Computed values

Q: What does r2SCAN+rVV10 give for tetragonal Ca₂Mg₂RuO₂ [I4/mmm]?
A: The bulk modulus is 103 GPa.